First-principles data

[PBEsol on r²SCAN+rVV10 geometries] a free-standing (110) film of 8 cation layers cut from polar orthorhombic (Pca21) ZrO2, polar axis c, with 1 × (O replaced by NH) on each face per 37 Å² cell (remark: not checked against measurements): specific surface energy (mean of both faces, relative to the crystal and free NH3 and H2O at 0 K) = 2.00 J/m2, energy with respect to the bulk monoclinic (P21/c) phase and isolated NH3 and H2O molecules at 0 K = 631.0 meV per cation, bulk energy of the parent phase with respect to monoclinic P21/c bulk = 52.3 meV per cation, substitution energy relative to the clean slab, per O replaced by NH, with NH3 as reactant and H2O as by-product (negative if exothermic) = 1.089 eV
[LAK on r²SCAN geometries] amorphous In-Zn mixed oxide with a molar In-to-Zn ratio of 1:2, In atom (neighbours O at 2.08, 2.10, 2.11 and 2.17 Å; H at 1.95 Å; nearest metal Zn at 2.98 Å; 1.95 Å from the defect) at an O vacancy holding two H (charge +1; as two H on metals; the missing O was bonded to 2 In and 2 Zn; nearest metals Zn at 1.9 Å, In at 2.1 Å, In at 2.3 Å, Zn at 3.0 Å and Zn at 3.4 Å) (remark: a learned potential made the glass; the isotropic part lacks core polarization; this form is never the stable one in HSE06): isotropic hyperfine interaction with the indium-115 nucleus = -39.5 MHz, ¹¹⁵In hyperfine coupling tensor principal component (smallest in magnitude) = -35.0 MHz, intermediate-magnitude principal value of the ¹¹⁵In hyperfine tensor = -41.5 MHz, principal value of A(¹¹⁵In) with the largest magnitude = -41.9 MHz